Simulation summary

Calculations on a Zn atom (bonded to 4 O; 3.57 Å from the defect) at interstitial H (charge +1; as a hydroxyl; nearest metals Zn at 2.3 Å, Zn at 2.5 Å, Zn at 2.5 Å, In at 2.6 Å and Ga at 2.7 Å) in amorphous In-Ga-Zn oxide (In:Ga:Zn = 1:1:4) with HSE06 on r2SCAN geometries (remark: such values missed their lab check; a learned potential made the glass) yield a C_Q (e²qQ/h) of ⁶⁷Zn of 14.8 MHz.
Calculations on a Ga atom (bonded to 4 O at 1.83 to 1.87 Å) in low-density a-InGaZnO4 model with ρ = 4.75 g·cm⁻³ (quenched structure 8, no defects) with DFT (r2SCAN) (remark: such values missed their lab check; a learned potential made the glass) yield a ⁷¹Ga quadrupolar coupling constant C_Q of 23.7 MHz and an electric field gradient asymmetry parameter of 0.53.
With optB88-vdW//rev-vdW-DF2, we obtain for the dissociation of adsorbed CN into C and N adatoms on Ru(0001) at an initial N coverage of 5.9 nm⁻² (cell cross-section 1.02 nm^2) (remark: the same calculation in rev-vdW-DF2 missed its lab check on clean surfaces' barriers) an activation barrier relative to the adsorbed reactant of 2.35 eV, an activation energy of the reverse reaction from the separately adsorbed products of 1.76 eV and a change in transition-state energy from the clean surface, with both energies relative to the gas of 1.58 eV.
Calculations on dissociative electron capture by gaseous TeCl(NH2) to give Te(NH2)⁻ and atomic chlorine with r2SCAN-D4//ωB97X-D3(BJ) (remark: not checked against measurements) yield a thermochemical threshold E_th(0 K) of 1.28 eV.
Calculations on gaseous ScOF (name: fluorooxoscandium) with ωB97X-D3(BJ) yield a d(Sc–O) of 1.671 angstrom, a d(Sc–F) of 1.906 angstrom and an angle subtended at Sc by F and O of 124 °.
With DFT (PBEsol), we obtain for polar orthorhombic (Pca21) ZrO2 with Ti on 6.25% of the cation sites ((001) film at +3% biaxial strain, one quasi-random Zr30Ti2O64 cell, uniform polarization reversal with the polar and spacer layers swapping roles) (remark: the same calculation in r2SCAN+rVV10 missed its lab check; real films switch at far lower fields) an E_c,int from the path's maximum slope, forward direction of 38.4 MV/cm and a homogeneous-switching coercive field from the path's steepest slope, backward of 26.8 MV/cm.
With r2SCAN+rVV10//rev-vdW-DF2, we obtain for the reaction SiCH3* → CH3* + Si* on Si-terminated TiSi(210) (axes b < c < a) (remark: not checked against measurements) a reaction energy at infinite separation of the adsorbed species of 0.27 eV.
With rev-vdW-DF2//r2SCAN+rVV10, we obtain for the removal of one surface atom as MoCl4(g) on initially bare Mo(110), after adsorbing 10.7 Cl per nm² (0.84 nm² cell) (remark: not checked against measurements; an upper bound) a removal energy at the easiest site found, with any ligands taken from the surface of 4.85 eV.
Calculations on *CHCHC → *CCHC + *H over Ir(211) with r2SCAN+rVV10//rev-vdW-DF2 (remark: not checked against measurements) yield a reaction energy at infinite separation of the adsorbed species of 0.25 eV.
With LC-ωPBE-D3(BJ)/SMD//B3LYP-D4, we obtain for the aqueous cleavage of the Si-O bond of Si(OH)-O at a corner of the prism Si6O9, on the edge between its two triangles, whose other corners bear H (a cluster model of SiO2) by acid hydrolysis with H3O⁺ (extra explicit waters: 3, etchant: 1 M, mechanism: associative, path: alternative to the lowest found) (remark: this method missed its lab check; probably too high, as the hydronium must stay beside the bond) a largest free energy barrier at 25 °C measured from the reactants or any preceding minimum of 104.4 kJ mol⁻¹.
Calculations on gallium arsenide (GaAs) [F-43m, no. 216] (under [210] uniaxial tensile stress) with DFT (r2SCAN) (remark: this method missed its lab check) yield an ideal tensile strength (first maximum of the true stress) of 14.6 GPa and an ideal strength normalized by Young's modulus of 0.139.
Calculations on ZrNiSb [Pnma, no. 62] (r2SCAN cell and atomic positions, with c > a > b) with DFT (PBEsol) yield a ρλ along the a axis at constant λ of 15.5 ×10⁻¹⁶ Ω m², a resistivity–mean free path product for transport along b, constant-λ approximation of 24.5 ×10⁻¹⁶ Ω m², a product of bulk resistivity and electron mean free path for current along c, with constant mean free path of 29.3 ×10⁻¹⁶ Ω m² and a ρλ product (constant mean free path, from the direction-averaged conductivity) of 21.5 ×10⁻¹⁶ Ω m².
Calculations on polar Pca2₁ HfO2 containing Sm on 12.5% of cation sites together with compensating O-site vacancies on 3.12% of O sites (mechanically free, single Hf28Sm4O62 SQS, monodomain, long axis as 1, polarization as 3, sign of P taken from the fluorite reference) with hybrid DFT (HSE06) (remark: not checked against measurements) yield an elastic stiffness constant C11 of 310 GPa, an elastic stiffness constant C22 of 377 GPa, an elastic stiffness constant C33 of 380 GPa, an elastic stiffness constant C23 of 129 GPa, an elastic stiffness constant C13 of 99 GPa and an elastic stiffness constant C12 of 131 GPa.
Calculations on cation–anion codoped Pca2₁ ZrO2 (Ta on 6.25% of cation sites, N on 3.12% of anion sites) (mechanically free, single Zr30Ta2O62N2 SQS, monodomain, long axis as 1, polarization as 3, sign of P taken from the fluorite reference) with DFT (r2SCAN) (remark: not checked against measurements) yield an elastic stiffness constant C44 of 86 GPa, an elastic stiffness constant C55 of 82 GPa and an elastic stiffness constant C66 of 119 GPa.
Calculations on the initial uptake of dicarbonyl(methylcyclopentadienyl)(nitrosyl)molybdenum with no inhibitor on bare Ru(0001) vs. a-SiO2 (4.1 OH/nm²) (10 Pa precursor partial pressure) with transition-state theory on optB88-vdW//r2SCAN+rVV10 (no better than guessing on published processes) (remark: r2SCAN+rVV10 missed its lab check on sticking probabilities; first steps on ideal surfaces, not a film's selectivity; one patch of a glass that a learned potential made; the slab has a lower form; this approach missed its lab check on selectivity; uptake on Ru(0001) may be too high) yield a log10 of the ratio of the uptake rate on Ru(0001) to that on SiO2 at 250 °C of 9.9 and a log10 of the ratio of the uptake rate on Ru(0001) to that on SiO2 at 350 °C of 9.1.
With r2SCAN+rVV10, we obtain for monoclinic (P21/c) Hf0.5Zr0.5O2 with Y on 12.5% of the cation sites, Ti on 6.25% of the cation sites and compensating vacancies on 3.12% of the O sites (stress-free, one quasi-random Hf13Zr13Y4Ti2O62 cell) (remark: not checked against measurements) an E − E_Pca2_1 of -15.5 meV per formula unit.
With TASK on r2SCAN geometries, we obtain for S-substituted GaAs (F-43m, 1.56% S occupancy on the As site, 3.4×10²⁰ cm⁻³) (periodically repeated neutral dopants, lattice constants fixed at the undoped r2SCAN values, no SOC) (remark: not checked against measurements) a conduction valley offset ΔE_L from the band edge (undoped host) of 0.338 eV and a doping-induced change in the conduction valley offset E_L − E_c of 0.062 eV.
With hybrid DFT (HSE06), we obtain for a vacancy of Zr next to interstitial H in ZrSiO4 [I41/amd] (in its lowest form at each charge) (remark: not checked against measurements) a (-1/-3) charge transition level above the VBM at -1.5% hydrostatic volume change of 1.918 eV, a (-1/-3) charge transition level above the VBM at +1.5% hydrostatic volume change of 1.817 eV, a (-1/-3) charge transition level above the VBM at -2% biaxial strain in the (001) plane of 1.950 eV, a (-1/-3) charge transition level above the VBM at +2% biaxial strain in the (001) plane of 1.809 eV, a Fermi level above E_V at which the stable charge state changes between -1 and -3, for the lowest-energy defect orientation at -1% strain under uniaxial stress along [100] of 1.908 eV and a Fermi level above E_V at which the stable charge state changes between -1 and -3, for the lowest-energy defect orientation at +1% strain under uniaxial stress along [100] of 1.873 eV.
Calculations on the gas-phase dissociative ionization e⁻ + ZnEtF → ZnEt⁺ + F + 2 e⁻ with PBE0-D3(BJ)//ωB97X-D3(BJ) (remark: not checked against measurements) yield a thermochemical threshold E_th(0 K) of 12.29 eV.
With PBEsol at r2SCAN's lattice, we obtain for Be on Ga's site next to O on N's site in wurtzite GaN [P63mc] (charge 0, C3v symmetry, local vibrational mode: the 2nd highest of 4, 2-fold degenerate, in a phonon gap) (remark: its lab check passed, but had no case like this) a harmonic wavenumber of 476 1/cm.
With DFT (r2SCAN), we obtain for interstitial N in HfZrO4 [Pc] (polar orthorhombic phase, Hf and Zr in alternate (001) planes, charge -1, at a 3-fold site of O, C1 symmetry) a N-O bond distance at the defect site of 1.471 angstrom and a net μ_spin of 0 μB.
In the lab, ZrSi2 (Cmcm) shows a work function of 3.9 eV. Calculations on the (010) surface of ZrSi2 [Cmcm] (outer planes as cut: Zr/Si2/Zr/Si at depths of 0.0/2.1/4.3/5.0 Å, axes: 3.7 × 14.8 × 3.7 Å) with r2SCAN+rVV10//rev-vdW-DF2 (remark: not checked against measurements) yield a vacuum work function of 3.73 eV.
Calculations on CH3O-covered Si-terminated NbSi2(10-12) (cell cross-section 1.53 nm^2) with r2SCAN+rVV10//rev-vdW-DF2 (remark: not checked against measurements; the surface itself rearranges) yield an adlayer formation energy per adsorbate at 7.8 nm⁻², from CH4(g), H2O(g) and H2(g) of -0.04 eV, an adlayer formation energy per adsorbate at 8.5 nm⁻², from CH4(g), H2O(g) and H2(g) of 0.04 eV, an adlayer formation energy per adsorbate at 9.1 nm⁻², from CH4(g), H2O(g) and H2(g) of 0.12 eV and an adlayer formation energy per adsorbate at 11.7 nm⁻², from CH4(g), H2O(g) and H2(g) of 0.47 eV.
Calculations on a native Si interstitial (Si_i) in nickel monosilicide (NiSi) [Pnma, no. 62] (with one Ni atom displaced off-site) with PBEsol + dilute-defect thermodynamics (remark: not checked against measurements) yield a low-temperature effective formation energy at exact stoichiometry of 3.03 eV.